Simulation summary

Calculations on a free-standing 2D crystal of monoclinic SbAsTe$_{3}$ (#12) (1-layer) with r²SCAN+D4 yield an electron affinity (EA) of 4.30 eV.
Calculations on the (11-20) surface of trigonal Pb$_{2}$MgS$_{2}$Se (#156) (8.1 Å slab) with r²SCAN+rVV10 yield an electron affinity (EA) of 3.11 eV.
With HISS, we obtain for the (001) surface of MgY2F8 (C2/m) (8.6 Å film) an electron affinity (EA) of 0.91 eV.
Calculations on the (101) surface of scheelite-type HfGeO$_{4}$ (8.8 Å slab) with PBEsol yield an electron affinity (EA) of 2.93 eV.
Calculations on the (11-20) surface of rhombohedral ordered Mg$_{0.4}$Cd$_{0.6}$S$_{0.2}$Te$_{0.8}$ (#160) (6.7 Å slab) with HISS yield an electron affinity (EA) of 3.24 eV.
Measurements on InCuS2 (chalcopyrite, I-42d) find an electron affinity of 4.04 eV. Calculations on the (100) surface of orthorhombic InCuS$_{2}$ (#62) (12.8 Å slab) with SOGGA yield an electron affinity (EA) of 4.84 eV.
Calculations on the (110) surface of cubic AlKFr$_{2}$Cl$_{6}$ (#225) (15.0 Å slab) with N12-SX yield an electron affinity (EA) of 1.80 eV.
As measured, SnS (Pnma) has an electron affinity of 3.65 eV (single crystal, 300 K, XPS and IPES). With HSE06, we obtain for the (010) surface of orthorhombic SnS (#19) (8.9 Å slab) an electron affinity (EA) of 3.48 eV.
Calculations on the (010) surface of orthorhombic AlYN$_{2}$ (#33) (7.0 Å slab) with HSE06 yield an electron affinity (EA) of 1.58 eV.
Calculations on the (101) surface of tetragonal BiAgOSe (#129) (7.3 Å slab) with r²SCAN yield an electron affinity (EA) of 4.38 eV.
With HISS+SOC, we obtain for the (001) surface of α-ThCl$_{4}$ (12.8 Å slab) an electron affinity (EA) of 3.70 eV.
Calculations on the (010) surface of monoclinic Ga$_{2}$NP (#8) (8.8 Å slab) with r²SCAN (remark: doubtful: the cell isn't fully relaxed) yield an electron affinity (EA) of 4.22 eV.